Calculations on a Zn atom (bonded to 4 O; to 5 O without the defect; 2.57 Å from the defect) at interstitial H (charge -1; as a hydroxyl; nearest metals Ga at 2.3 Å, Zn at 2.5 Å, Zn at 2.6 Å, In at 3.0 Å and Zn at 3.1 Å) in amorphous InGaZnO4 (cooled at 3 K/ps) with DFT-r2SCAN (remark: such values missed their lab check; a learned potential made the glass; it may ionize in a larger cell; metals trap two of the electrons, and in HSE06 such forms are almost never as stable as charge +1) yield a QCC C_Q for Zn-67 of 20.1 MHz and an EFG asymmetry parameter η of 0.76.